DFT results

Cd2SrTe4Y (Imma, no. 74), Imma site ordering, fraction of unlike pairs = 46% by r2SCAN-L (remark: doubtful: it includes the strain energy of another functional's geometry) => energy relative to the P2/m ordering 0.250 meV per atom